{"compound": "extra hydrogen atom in an interstitial position near the (001) Si/SiO₂ boundary (atomistic model 2)", "system": "7.3 Å into the Si from interface 1, bonded to 2 Si at charge +1, bonded to 1 Si at charge -1", "method": "HISS", "remark": "one site in one model; its depth differs with its charge; the same calculation in HSE06 missed its lab check", "disproportionation energy U_eff for 2 D^q → D^(q+1) + D^(q−1), q = 0 [eV]": -0.28}
{"compound": "cubic Y₂O₃", "space_group": "Ia3̄", "system": "chlorine in an interstitial position", "method": "r2SCAN", "remark": "the guest may have taken a host atom's site", "nearest-neighbour distance d_NN of Cl (neighbour: Y), charge +1 [Å]": 2.53}